Simulation summary

crystal  space group  system  theory  remark  result
polar orthorhombic hafnium(IV) oxide  Pca21  La–F defect pair (La_Hf–F_O), charge -1, spin 1/2, on the O site with 3 Hf at a mean 2.10 Å, about C1 symmetry, nucleus: Hf with 7 O at 2.06 to 2.22 Å, 3.36 Å from the atom with the most spin  HSE06 hybrid DFT  this charge is never the stable one; the electron may be partly the host's own  net spin within the atom's Voronoi cell 0.018 electrons; PAW-sphere s spin population of the atom 0.001 electrons; p contribution to the site's PAW-sphere spin magnetisation 0.001 electrons; Nd↑ − Nd↓ in the atom's PAW sphere 0.017 electrons
3C-SiC  F-43m  Zn on Si's site, 3C polytype, charge 0, spin 1, about C3v symmetry, nucleus: Si with 4 C at 1.87 to 1.90 Å, 1.87 Å from the atom with the most spin, mean of 6 alike  DD-PBE0 on HSE06 geometries  -  net spin within the atom's Voronoi cell 0.009 electrons